DD-r2SCANH with spin-orbit coupling run on Ag3CuS2 (I4_1/a) finished: excess of the least direct gap over the band gap by DD-r2SCANH = 0.00 eV
DD-r2SCANH with spin-orbit coupling run on Tl2PbZrS4 (C2/c) finished: excess of the least direct gap over the band gap by DD-r2SCANH = 0.91 eV
DD-r2SCANH with spin-orbit coupling run on ordered Mg0.75Hg0.25Te (I-42m) finished: excess of the least direct gap over the band gap by DD-r2SCANH = 0.00 eV
DD-r2SCANH with spin-orbit coupling run on CdZn2S3 (Cc) finished: excess of the least direct gap over the band gap by DD-r2SCANH = 0.00 eV
DD-r2SCANH with spin-orbit coupling run on CuIn5Se4S4 (P-42m) finished: excess of the least direct gap over the band gap by DD-r2SCANH = 0.00 eV
DD-r2SCANH run on C4N6 (Cmce) finished: excess of the least direct gap over the band gap by DD-r2SCANH = 0.00 eV
DD-r2SCANH with spin-orbit coupling run on K3Cd2SbO6 (C2/m) finished: excess of the least direct gap over the band gap by DD-r2SCANH = 0.17 eV
DD-r2SCANH with spin-orbit coupling run on beta-distrontium silicate finished: excess of the least direct gap over the band gap by DD-r2SCANH = 0.04 eV
DD-r2SCANH with spin-orbit coupling run on bismuth metasilicate (Cmc2_1) finished: excess of the least direct gap over the band gap by DD-r2SCANH = 0.07 eV
DD-r2SCANH with spin-orbit coupling run on La3GaOS5 (Pnma) finished: excess of the least direct gap over the band gap by DD-r2SCANH = 0.00 eV
DD-r2SCANH run on chalcopyrite magnesium silicon diphosphide finished: excess of the least direct gap over the band gap by DD-r2SCANH = 0.00 eV
DD-r2SCANH with spin-orbit coupling run on AgMgAlTe3 (Cm) finished: excess of the least direct gap over the band gap by DD-r2SCANH = 0.00 eV